Compound  Space group  System  Theory  Remark  Result
BeCu2BrCl3  Cm  (010) biaxial strain, ε = -2.4%  r2SCAN  -  E_strain 3.935 meV atom⁻¹; mean biaxial stress (tension positive) -1.265 GPa
ordered Mg0.6Zn0.4O  R-3m  (0001) biaxial strain, ε = -0.8%  GAM  -  E_strain 1.674 meV atom⁻¹; mean biaxial stress (tension positive) -2.813 GPa
ordered AlAs0.4Sb0.6  R-3m  (11-20) biaxial strain, ε = -2%  r2SCAN  doubtful  E_strain 5.978 meV atom⁻¹
Sb2Se2Te  R-3m  +4.5% shear strain between [11-20] and [0001]  rVV10  -  E_strain 5.161 meV atom⁻¹; τ 1.187 GPa
zincblende BP  -  uniaxial strain ε = -1.2% along [001]  PET-OMAD-S (machine-learned potential)  -  E_strain 1.315 meV atom⁻¹; uniaxial tensile stress (negative in compression) -3.045 GPa
MgCd2ZnO4  R3m  under +3.6% shear between [0001] and [11-20]  MACE-MPA-0 (machine-learned potential)  -  E_strain 0.964 meV atom⁻¹; τ 0.590 GPa
AlB2N3  P3m1  +1% biaxial strain in the (11-20) plane  PET-OMAD-S (machine-learned potential)  -  E_strain 3.110 meV atom⁻¹; mean biaxial stress (tension positive) 6.641 GPa
wurtzite BeO  P63mc  -2% biaxial strain in the (10-10) plane  PET-MAD-S 1.6 (machine-learned potential)  -  E_strain 8.773 meV atom⁻¹; mean biaxial stress (tension positive) -10.69 GPa
FrBiBr6  R-3  (11-20) biaxial strain, ε = +0.75%  r2SCAN+rVV10  -  E_strain 0.345 meV atom⁻¹; mean biaxial stress (tension positive) 0.204 GPa
TeS2  C2  (100) biaxial strain, ε = +1.2%  rev-vdW-DF2  doubtful: it relaxed to a cell whose proportions differ from the given one's by over 8%  E_strain 1.087 meV atom⁻¹; mean biaxial stress (tension positive) 0.579 GPa
RbMgAgTe2  I-4m2  uniaxial strain ε = +1% along [001]  r2SCAN  -  E_strain 0.311 meV atom⁻¹; uniaxial tensile stress (negative in compression) 0.304 GPa
Na2GeBr2Cl2  Cmmm  +3% uniaxial strain along [010]  rev-vdW-DF2  -  E_strain 2.436 meV atom⁻¹; uniaxial tensile stress (negative in compression) 0.932 GPa